Crystal & System & Functional & Remark & Isotropic part of the ¹¹⁵In hyperfine tensor [MHz] & A$_{min}$(¹¹⁵In) (hyperfine principal value of smallest magnitude) [MHz] & ¹¹⁵In hyperfine interaction along the principal axis of second-strongest coupling [MHz] & ¹¹⁵In A-tensor principal value (largest by absolute value) [MHz] \\
\hline
InGaZnO$_4$ (amorphous, low density, 4.75 g/cm³) & In atom (neighbours O at 2.05, 2.06, 2.12, 2.19 and 2.32 Å; nearest metal Ga at 3.19 Å; 4.32 Å from the defect) at an O vacancy (charge +1; the missing O was bonded to 1 In and 2 Ga; nearest metals In at 1.8 Å, Ga at 1.8 Å, Ga at 2.8 Å, Ga at 3.2 Å and Zn at 3.6 Å) & HSE06 on r2SCAN geometries & not checked against measurements; a learned potential made the glass; this method's Ga and In couplings were 30 to 70% too small in two measured radicals; the isotropic part lacks core polarization; this form is never the stable one in HSE06 & 92.0 & 89.0 & 89.0 & 98.0 \\